| Crystal | Space group | Case | Method | Remark | E_f [eV] |
|---|---|---|---|---|---|
| BaMg4In8 | C2/m | neutral H interstitial, 26-atom cell, from the pure elements | MS1 | doubtful: it includes the strain energy of another functional's geometry | 0.24 |
| Mg4PdAg2 | R-3m | neutral Mg vacancy (7-fold site), 28-atom cell, from the pure elements | MACE-MPA-0 (machine-learned potential) | - | 1.55 |
| ordered Sn₀.₅Ge₃.₅C | I-4m2, #119 | V(Ge) (q = 0) defect (site 2 of 4), 50-atom supercell, referenced to the pure elements | DFT (LDA) | doubtful: it includes the strain energy of another functional's geometry | 0.88 |
| Cd1 Cs1 K1 Sn1 | Amm2, #38 | K(Cs) (q = 0) defect, 32-atom supercell, referenced to the pure elements | DFT-PBEsol | - | 0.01 |
| Ca2Au3Zn4Al | P-4m2 | neutral Al-on-Au antisite (5-fold site), 30-atom cell, from the pure elements | SCAN+rVV10 | doubtful: it includes the strain energy of another functional's geometry | 1.34 |
| In3 La9 N2 | P-3m1, #164 | Cᵢ (q = 0) defect, 28-atom supercell, referenced to the pure elements | DFT-PBEsol | - | -0.78 |
| Y2Ir3Ga | P63/mmc | neutral Y vacancy, 36-atom cell, from the pure elements | r2SCAN+D3(BJ)-ATM+SOC | doubtful: it includes the strain energy of another functional's geometry | 3.35 |
| Ca1 Cu1 S2 Sc1 Te1 | Cmcm, #63 | V(Ca) (q = 0) defect, 36-atom supercell, referenced to the pure elements | SevenNet-0 (machine-learned potential) | - | 3.41 |